{"compound": "B2 MnPd", "space_group": "#221", "system": "(110) plane strained biaxially by +1%", "method": "PET-OMat-S (machine-learned potential)", "remark": "not the ground state", "energy relative to the unstrained cell [meV/atom]": 1.886, "mean in-plane stress, positive in tension [GPa]": 1.952}
{"compound": "β-cristobalite SiO2", "space_group": "#122", "system": "-1% [110] uniaxial strain", "method": "optB88-vdW", "energy relative to the unstrained cell [meV/atom]": 0.175, "uniaxial stress, positive in tension [GPa]": -0.401}
{"compound": "Ta4Au", "space_group": "#87", "system": "(110) plane strained biaxially by -1%", "method": "PET-OMAD-S (machine-learned potential)", "energy relative to the unstrained cell [meV/atom]": 2.426, "mean in-plane stress, positive in tension [GPa]": -2.228}
{"compound": "SiP", "space_group": "#164", "system": "(0001) plane strained biaxially by +1%", "method": "rev-vdW-DF2", "energy relative to the unstrained cell [meV/atom]": 2.296, "mean in-plane stress, positive in tension [GPa]": 1.773}